Simulation summary

rhombohedral lithium tantalum niobium oxide (Li₈TaNb₇O₂₄) (space group R3), hole carriers / HSE06+SOC / highest power factor over relaxation time (300 K) 12 ×10¹⁰ W/(m K² s) / highest power factor over relaxation time (600 K) 21 ×10¹⁰ W/(m K² s) / highest power factor over relaxation time (900 K) 26 ×10¹⁰ W/(m K² s)
beta-BaCu₄S₃, hole carriers / r²SCAN+SOC (remark: The undoped crystal's own electrons and holes change the coefficient by 10 μV/K or more up to 10¹⁸ per cm³ at 300 K, up to 10¹⁹ at 600 K and up to 10²⁰ at 900 K, and the second set's often at heavier doping and lower temperature too. Those values, of which some even have their sign reversed, hang on the gap, and on giving electrons and holes the same relaxation time. r2SCAN usually makes a gap too narrow. HSE06 gives these bands a gap of 0.88 eV) / Seebeck coefficient at 600 K (doping 1e+18 per cm³) 1 μV/K / Seebeck coefficient at 600 K (doping 1e+19 per cm³) 207 μV/K / Seebeck coefficient at 600 K (doping 1e+20 per cm³) 174 μV/K / Seebeck coefficient at 600 K (doping 1e+21 per cm³) 59 μV/K
trigonal Zn₅SeS₄ (space group P3m1) / DFT (r2SCAN) / powder d 6.28 pm/V / largest d with pump and harmonic polarised alike 13.3 pm/V / Miller ratio 0.066 pm/V
tetragonal aluminum bismuth arsenide (Al₂BiAs) (space group I4̄2d), at 300 kelvin / r²SCAN+rVV10 / cubic forces at classical thermal displacements percent of harmonic 17 / four phonon percent of heat carrying phonons scattering 11 / tunnelling percent of conductivity 1
monoclinic strontium calcium cobalt fluoride (SrCa₂CoF₈) (space group P2/m) / r²SCAN+U and HSE06 / strongest infrared line 255 cm-1 / strongest infrared line's intensity 860 km/mol / total infrared intensity 3015 km/mol / highest polar longitudinal frequency 464 cm-1
tetragonal LaAgOTe (space group P4/nmm), at 300 kelvin / DFT (r2SCAN) / frequency below which heat is carried (50%) 89 cm-1 / frequency below which heat is carried (90%) 342 cm-1
monoclinic Ag₂Al₂Te₃S (space group C2) / r²SCAN+SOC / undoped conductivity over relaxation time (best conducting, 900 K) 0.00018 ×10¹⁸ per Ω m s / undoped conductivity over relaxation time (second, 900 K) 0.00017 ×10¹⁸ per Ω m s / undoped conductivity over relaxation time (third, 900 K) 0.00016 ×10¹⁸ per Ω m s
tetragonal zinc aluminum sulfide (Zn₅Al₂S₈) (space group I4̄m2), electrons in the conduction band / r²SCAN+SOC / Seebeck coefficient at 900 K (doping 1e+18 per cm³) -470 μV/K / Seebeck coefficient at 900 K (doping 1e+19 per cm³) -278 μV/K / Seebeck coefficient at 900 K (doping 1e+20 per cm³) -137 μV/K